DFT results

* ZnTe (F-43m) with N replacing 3.12% of the Te atoms (5.6×10²⁰ cm⁻³), periodic array of neutral dopants, at the undoped r2SCAN+rVV10 lattice, no spin-orbit coupling: r2SCAN (remark: not checked against measurements) L-valley energy relative to the conduction band minimum in the undoped host 0.355 eV, Δ(E$_{L}$ − E$_{c}$) of the L conduction valley on doping 0.472 eV
* GaAs (F-43m) with F on 6.25% of the As sites (1.4×10²¹ cm⁻³), periodic array of neutral dopants, at the undoped r2SCAN lattice, site symmetry mm2, no spin-orbit coupling: LAK on r2SCAN geometries (remark: not checked against measurements; the host is distorted throughout the cell) L-valley energy relative to the conduction band minimum in the undoped host 0.276 eV, Δ(E$_{L}$ − E$_{c}$) of the L conduction valley on doping -0.009 eV
* AlSb (F-43m) with Be replacing 3.12% of the Al atoms (5.4×10²⁰ cm⁻³), periodic array of neutral dopants, at the undoped r2SCAN+rVV10 lattice, no spin-orbit coupling: TASK on r2SCAN geometries (remark: not checked against measurements) L-valley energy relative to the conduction band minimum in the undoped host 0.373 eV, Δ(E$_{L}$ − E$_{c}$) of the L conduction valley on doping -0.009 eV, energy of the zone-centre electron valley measured from the conduction-band edge, without doping 0.956 eV, Δ(E$_{Γ}$ − E$_{c}$) of the Γ conduction valley on doping -0.020 eV